{"compound": "methylated a-SiO2 slab modeling SiOCH, bearing 2.8 Si-CH3 groups and 1.4 OH groups per nm²", "system": "reaction C4H12NSi* + NH3 → C4H14N2Si + H* at a full inhibitor layer of bis(dimethylamino)dimethylsilane (bound by SiMe2(NMe2)2 + H* → SiC4H12N* + C2H7N; 0.7 per nm²), surface cell area 1.45 nm², p = 10 Pa", "method": "transition-state theory on HSE06-D3(BJ)//r2SCAN+rVV10", "remark": "r2SCAN+rVV10 missed its lab check on layers' densities and losses; one patch of a glass that a learned potential made; the slab may have a lower form", "Arrhenius activation energy of the reaction from the adsorbed state at 250 °C [eV]": 1.54, "log10(k/s⁻¹) from the adsorbed state at 250 °C": -5.3, "base-10 logarithm of the reverse rate coefficient in s⁻¹ at 250 °C": 2.2, "Arrhenius activation energy of the gaseous product's desorption step, 250 °C [eV]": 0.92, "base-10 logarithm of the product desorption rate constant in s⁻¹ at 250 °C": 9.7, "base-10 logarithm of the reactive sticking coefficient, 250 °C": -17.0}
{"compound": "bare Cu(111) surface", "system": "reaction HfCp(NMe2)3 → C11H22HfN3* + H* (by C-H scission; HfCp(NMe2)3 = (cyclopentadienyl)tris(dimethylamido)hafnium) at a full inhibitor layer of 1-hexyne (bound by BuCCH → C6H9* + ½ H2; 6.1 per nm²), surface cell area 1.48 nm², p = 10 Pa", "method": "transition-state theory on rev-vdW-DF2//r2SCAN+rVV10", "remark": "not checked against measurements; a surface atom is drawn up, over an unknown barrier; from a constrained structure, not a true saddle; with estimated vibrations", "Arrhenius activation energy of the reaction from the adsorbed state at 250 °C [eV]": 4.68, "log10(k/s⁻¹) from the adsorbed state at 250 °C": -32.4, "base-10 logarithm of the reactive sticking coefficient, 250 °C": -48.5}
{"compound": "bare Ru(0001) surface", "system": "reaction MoO2Cl2 → MoO2Cl2* (between the inhibitors) at a full inhibitor layer of bis(dimethylamino)dimethylsilane (bound by SiMe2(NMe2)2 → SiC6H17N2* + ½ H2; 1.9 per nm²), surface cell area 1.57 nm², p = 10 Pa", "method": "transition-state theory on optB88-vdW//r2SCAN+rVV10", "remark": "not checked against measurements; from a constrained structure, not a true saddle; the adsorbed precursor is ionized, so this holds only at about one per cell; the inhibitors move aside, over an unknown barrier; the top may be a constrained point on the way into the layer; with estimated vibrations", "Arrhenius activation energy of the reaction from the adsorbed state at 400 °C [eV]": 0.27, "log10(k/s⁻¹) from the adsorbed state at 400 °C": 10.1}
{"compound": "non-crystalline Si3N4 with 4.3 surface NH2 and 4.3 surface NH per square nanometer", "system": "reaction N-H* + Ru(EtCp)(dmpd) → N-Ru(EtCp)* + Hdmpd (Ru(EtCp)(dmpd) = (2,4-dimethylpentadienyl)(ethylcyclopentadienyl)ruthenium) at a full inhibitor layer of acetic acid (bound by AcOH + NH2* → C2H3O2* + NH3; 4.3 per nm²), surface cell area 1.16 nm², p = 10 Pa", "method": "transition-state theory on optB88-vdW//r2SCAN+rVV10", "remark": "not checked against measurements; from a constrained structure, not a true saddle; its edge-sharing tetrahedra may be unusually reactive; one patch of a glass that a learned potential made; the slab has a lower form; with estimated vibrations", "Arrhenius activation energy of the reaction from the adsorbed state at 250 °C [eV]": 2.92, "log10(k/s⁻¹) from the adsorbed state at 250 °C": -13.8, "base-10 logarithm of the reverse rate coefficient in s⁻¹ at 250 °C": -0.9, "base-10 logarithm of the reactive sticking coefficient, 250 °C": -22.2}
{"compound": "amorphous Al2O3 with 7.2 OH per nm²", "system": "reaction [C2H5O]* + HfCl4 → Cl* + [C2H5O]HfCl3 at a full inhibitor layer of ethanol (bound by EtOH + OH* → C2H5O* + H2O; 5.4 per nm²), 1.11 nm² cell, gas at 10 Pa", "method": "transition-state theory on HSE06-D3(BJ)//r2SCAN+rVV10", "remark": "not checked against measurements; from a constrained structure, not a true saddle; one patch of a glass that a learned potential made; the slab has a lower form; with estimated vibrations", "Arrhenius activation energy of the reaction from the adsorbed state at 250 °C [eV]": 0.53, "log10(k/s⁻¹) from the adsorbed state at 250 °C": 8.0, "base-10 logarithm of the reactive sticking coefficient, 250 °C": -0.3}
{"compound": "bare W(110) surface", "system": "reaction SiH3(NiPr2) → SiH2(NiPr2)* + H* (SiH3(NiPr2) = (diisopropylamino)silane) at a full inhibitor layer of (dimethylamino)trimethylsilane (bound by SiMe3(NMe2) → SiC5H14N* + ½ H2; 2.0 per nm²), less one molecule per cell,, surface cell area 1.48 nm², p = 10 Pa", "method": "transition-state theory on r2SCAN+rVV10", "remark": "not checked against measurements; with estimated vibrations", "Arrhenius activation energy of the reaction from the adsorbed state at 250 °C [eV]": 0.05, "lg(A/s⁻¹) for the forward reaction of the adsorbed reactant, T = 250 °C": 13.1, "log10(k/s⁻¹) from the adsorbed state at 250 °C": 12.6, "base-10 logarithm of the reverse rate coefficient in s⁻¹ at 250 °C": 9.0, "base-10 logarithm of the reactive sticking coefficient, 250 °C": 0.0}
{"compound": "amorphous HfO2 with 6.7 OH per nm²", "system": "reaction OH* + Si(nBu)(OH)3 → C4H11O3Si* + H2O (Si(nBu)(OH)3 = butyltrihydroxysilane), 1.19 nm² cell, gas at 10 Pa", "method": "transition-state theory on r2SCAN+rVV10", "remark": "this method missed its lab check on sticking probabilities; a lower path may exist; one patch of a glass that a learned potential made; with estimated vibrations", "Arrhenius activation energy of the reaction from the adsorbed state at 250 °C [eV]": 0.43, "lg(A/s⁻¹) for the forward reaction of the adsorbed reactant, T = 250 °C": 12.8, "log10(k/s⁻¹) from the adsorbed state at 250 °C": 8.7, "base-10 logarithm of the reverse rate coefficient in s⁻¹ at 250 °C": 7.2, "base-10 logarithm of the reactive sticking coefficient, 250 °C": 0.0}
{"compound": "clean TiN (100) facet", "system": "reaction [C2H3O2]* + TiCl4 → Cl* + [C2H3O2]TiCl3* at a full inhibitor layer of acetic acid (bound by AcOH → C2H3O2* + ½ H2; 5.6 per nm²), surface cell area 1.78 nm², p = 10 Pa", "method": "transition-state theory on rev-vdW-DF2//r2SCAN+rVV10", "remark": "not checked against measurements; an unconfirmed saddle; the adsorbed precursor is ionized, so this holds only at about one per cell; with estimated vibrations", "Arrhenius activation energy of the reaction from the adsorbed state at 250 °C [eV]": 0.62, "log10(k/s⁻¹) from the adsorbed state at 250 °C": 5.1, "log10 of the forward rate per site in s⁻¹ at 250 °C, ignoring the reverse reaction": -2.4}